Computed values

BaMn3(P2O7)2 (P21/c) by r2SCAN+U => ρ_calc 3.85 g/cm³, decomposition energy ΔEd (compound minus competing phases) -4 meV per atom
Li12WMo5O24 (P1) by HSE06 => formation energy per atom -2.21 eV per atom